Simulation summary

Compound	Symmetry	System	Functional	Remark	Result
m-HfO<sub>2</sub>	-	nearest-neighbor In<sub>Hf</sub>–F<sub>O</sub> pair, in its lowest form at each charge	HSE06 hybrid DFT	not checked against measurements	V<sub>rel</sub> (q = +1, E<sub>F</sub> = VBM) 3.6 Å^3; defect relaxation volume in charge state +1 at E<sub>F</sub> = E<sub>CBM</sub> 3.7 Å^3
α-cristobalite SiO<sub>2</sub>(101) with a single-silanol density of 4.9 nm⁻²	-	band of the O-H stretch of OH bonded to Hf (the lower in wavenumber of 2 such; one mode per cell) at the reacting site after the step O-HfCl2(OH)* + H2O → O-HfCl(OH)2* + HCl (earlier: HfCl4 binds at O-H and loses Cl as HCl, then H2O replaces the grafted group's Cl with OH, releasing HCl), 1.6 nm² cell	r²SCAN+rVV10	the product may have lower forms	average bond length for the stretching mode 0.962 Å; longitudinal interatomic force constant (Cartesian IFC) of the bond 49.7 eV/Å²
cubic InAl<sub>3</sub>P<sub>4</sub>	P-43m	Ge<sub>In</sub>, an ordered alloy	DD-RSH-CAM	this method missed its lab check on levels	zero-phonon line for hole capture in charge state 0 2.25 eV; reorganization energy for hole capture by the q = 0 defect 0.15 eV; average phonon energy ⟨ħω⟩ for hole trapping at a defect of charge 0 45 meV; HR factor S, lower limit (h⁺ capture, charge state 0) 3.3; classical energy barrier for hole capture by multiphonon emission at charge 0 7.51 eV; E<sub>em</sub> (radiative h⁺ capture, initial charge 0) 2.11 eV
the aqueous cleavage of the Si-N bond of Si(CH2SiH3)(OH)2-NHSiH3 (a cluster model of SiCN) by water (helped by NH3)	-	3 further explicit waters, etchant at 1 mol/L, an alternative to the lowest path found, associative path	r²SCAN-D4/SMD//B3LYP-D4	this method missed its lab check; ωB97M-V's Si-N barriers are far below those from measured etch rates	ΔG‡ at 25 °C (maximum rise in G from the reactants or any prior minimum) 77.6 kJ mol⁻¹
Ga7AlAs8	F-43m	Cd on Ga's site, an ordered alloy, on the 24g site with 4 As neighbours at a mean 2.46 Å	r2SCAN meta-GGA	-	cadmium Bader net charge at a total defect charge of -1 0.52 e
c-In<sub>2</sub>O<sub>3</sub>	-	Mo<sub>In</sub>, charge +1, spin 1, on the In site with 6 O at a mean 2.19 Å, about C2 symmetry, nucleus: In with 6 O at 2.13 to 2.28 Å, 3.85 Å from the atom with the most spin, mean of 2 alike	HSE06 hybrid DFT	rough, as it's sensitive to the k-mesh; the isotropic part lacks core polarization	indium-115 isotropic HFC constant 21.7 MHz; anisotropic ¹¹⁵In hyperfine interaction constant b (A∥ = a + 2b) 0.96 MHz
a 3-atom Fe cluster on bare MgO(100)	-	lowest flat-lying form	r²SCAN+rVV10	its magnetic state differs between methods; the flat form isn't level	minimum intra-cluster Fe-Fe bond length 2.30 Å; nearest-neighbor distance to a surface O atom 2.02 Å; sum of the Bader charges of the cluster atoms -0.14 e; net spin magnetisation of the cluster by Hirshfeld partitioning 11.4 μB; binding energy of the cluster to the surface, relative to the free cluster in the same frozen geometry (positive if bound) 2.47 eV
amorphous Ga-Zn oxide (Ga:Zn = 1:5)	-	O atom (bonded to 4 Zn; 2.88 Å from the defect) at interstitial H (charge -1; as H on metal; nearest metals Zn at 1.6 Å, Zn at 1.7 Å, Ga at 3.3 Å, Zn at 3.4 Å and Zn at 3.5 Å)	r2SCAN meta-GGA	not checked against measurements; a learned potential made the glass; usually not the lowest form at this charge; includes a lasting rearrangement of the glass; without the cell's charged background, about 0.2 eV higher per unit of positive charge; with the core hole its sign may differ	ΔE<sub>B</sub>(O 1s, initial state) with respect to the pristine-film O average -0.47 eV; O 1s binding energy shift in the initial-state approximation, relative to the same atom without the defect -0.34 eV
clean Ni(111) surface	-	surface Ni atom (bonded to 9 Ni, and to N of the adsorbate; 0.1 Å above the adsorbate-free surface's top heavy atom) beside the adsorbed product of the step NH3 → NH2* + H* (NH3 dissociates at a bond to H), coverage 1.20 per nm²	RPBE ΔSCF on r²SCAN+rVV10 geometries	the product may have lower forms; about the mean of a spin-split line	Ni 2p3/2 binding energy shift relative to the substrate peak 0.17 eV
hydroxylated α-Al2O3(0001), with 15.3 bridging OH per nm²	-	adsorbed product of the step O-H* + O-GaEt2* → (O)2GaEt* + C2H6 (earlier: GaEt3 binds at O-H and loses Et as C2H6), coverage 0.73 per nm²	r²SCAN on r²SCAN+rVV10 geometries	the product may have lower forms	adsorbate-induced vacuum level shift relative to the adsorbate-free surface 0.27 eV
2×1-reconstructed 3C-SiC(001) surface, otherwise fully H-terminated	-	reaction F* + H* → HF(g) (recombinative desorption) at the two atoms of one dimer (Si-F and Si-H), 1.52 nm² cell	r²SCAN+rVV10	-	zero-point correction to ΔE<sub>rxn</sub>, to the separated products -0.08 eV
tetragonal TiTaN<sub>2</sub>	I4<sub>1</sub>/amd	diffusion of the Cd<sub>N</sub>-V<sub>N</sub> complex, an ordered alloy	RPBE on r²SCAN geometries	the same calculation in r2SCAN missed its lab check	diffusion activation energy at constant vacancy concentration 1.70 eV